Simulation summary

Formula; Case; Functional; Result
gas-phase ligand-exchange reaction TaH2(CH3)Cl2 + AlH3 → TaH3Cl2 + AlH2(CH3); -; ωB97X-D3(BJ); "length of the first reactant's tantalum–carbon bond undergoing reaction 2.12 angstrom; Mayer bond order (MBO) of the reactive Ta–C bond in the first reactant 1.11; q_Hirshfeld(Ta) in the first reactant 0.59 e; d(Al–H) of the reacting bond in the second reactant 1.59 angstrom; Mayer bond order of the second reactant's reacting aluminum–hydrogen bond 0.95; q_Hirshfeld(Al) in reactant 2 0.49 e"
TaH(CH3)2Cl2 + AlH3 → TaH2(CH3)Cl2 + AlH2(CH3) TS (ligand exchange, gas phase); step 2 of the 2-step singlet mechanism; ωB97X-D3(BJ); "Ta-C bond length (bond that breaks during the reaction) 2.53 angstrom; Mayer bond index of the Ta-C bond that the reaction cleaves 0.42; Al-H bond length (bond that breaks during the reaction) 1.71 angstrom; Mayer bond index of the Al-H bond that the reaction cleaves 0.36; r(Ta–H) for the bond made in the reaction 1.89 angstrom; Mayer bond index of the Ta-H bond that the reaction creates 0.55"